Calculated properties

According to PBEsol on r²SCAN+rVV10 geometries, a free-standing ZrO2 slab (parent phase: tetragonal P42/nmc, orientation: (101), cation layers: 6) (indexed on a 3.6 × 3.6 × 5.2 Å cell, with 2 H2O taken up on each face, doped with 2 La for Zr and 1 O vacancy per 45 Å² cell, dopants in the outermost cation layer) (remark: not checked against measurements; includes a lasting rearrangement of the host; sensitive to the arrangement of H) has a change in the vacuum level difference across the slab relative to the undoped slab (surface closer to the dopants minus surface farther away) of -0.57 eV.

According to PBEsol on r²SCAN+rVV10 geometries, a slab model of the orthorhombic Pca21 ZrO2 (001) surface (free-standing, 6 cation layers) (polar axis c, 1×2 cell, with 2 × (OH⁻ added on the positive face and H⁺ added on the negative face), doped with 1 Ba for Zr and 1 O vacancy per 53 Å² cell, dopants in the outermost cation layer at the polarization's positive face) (remark: not checked against measurements; includes a lasting rearrangement of the host; sensitive to the arrangement of H) has a change in E_vac(positive polar face) − E_vac(negative polar face) due to doping of 0.25 eV.

According to r²SCAN on r²SCAN+rVV10 geometries, a free-standing HfO2 slab (parent phase: monoclinic P21/c, orientation: (-111), cation layers: 6) (with 2 H2O taken up on each face, doped with 2 La for Hf and 1 O vacancy per 44 Å² cell, dopants in the second cation layer) (remark: not checked against measurements; sensitive to the arrangement of H) has a change in the vacuum level difference across the slab relative to the undoped slab (surface closer to the dopants minus surface farther away) of -0.34 eV.